{"formula": "CuInP2S6-type monolayer of CuInP2Se6 at the transition state of uniform reversal with its dipole like the polar form's", "case": "the polar form is taken with its dipole pointing up, in an applied vertical field D/ε0, positive upward, atoms held fixed", "xc": "DFT (LDA)", "remark": "not checked against measurements", "energy relative to its polar form at 2 V/nm [meV per 10-atom cell]": 64.43}